Computed values

Calculations on TmHg6Tl [P-6m2] with DFT (r2SCAN) yield a formation energy from the elements of -0.17 eV atom⁻¹.

Calculations on Mg$_9$NiCu$_8$Sn$_9$ [I$\bar{4}$m2, #119] with DFT (r2SCAN) yield a formation energy from the elements of -0.20 eV atom⁻¹.

With optB86b-vdW, we obtain for SbSeI [Pmn2$_1$, #31] a formation energy from the elements of -0.21 eV atom⁻¹. As measured, SbSeI (Pnma) has a formation enthalpy of -22.3 kcal/mol, or -0.322 eV/atom (vapour pressure measurement).

With DFT (r2SCAN), we obtain for La$_2$YGa$_2$ [P4/mbm, #127] a formation energy from the elements of -0.58 eV atom⁻¹.

With DFT (PBE), we obtain for HfSeI$_2$ [C2/m, #12] a formation energy from the elements of -1.06 eV atom⁻¹.

With DFT (r2SCAN), we obtain for Be$_4$PdO$_5$ [P4$_2$/mmc, #131] a formation energy from the elements of -2.44 eV atom⁻¹.

Calculations on BaPb$_2$BrF$_5$ [P4/mmm, #123] with r²SCAN+rVV10 yield a formation energy from the elements of -2.92 eV atom⁻¹.

Calculations on layered LiTiO$_2$ with DFT (r2SCAN) yield a formation energy from the elements of -2.84 eV atom⁻¹.

Calculations on NaAlSi2S6 [Cc] with DFT (r2SCAN) yield a formation energy from the elements of -1.03 eV atom⁻¹.

With DFT (r2SCAN), we obtain for Ba$_2$PbZrO$_6$ [R32, #155] a formation energy from the elements of -2.76 eV atom⁻¹.

With DFT (r2SCAN), we obtain for NbZn2Ga [P42/mmc] a formation energy from the elements of -0.32 eV atom⁻¹.

With DFT (r2SCAN), we obtain for Cs$_3$CrN$_3$ [C2/m, #12] a formation energy from the elements of -0.37 eV atom⁻¹.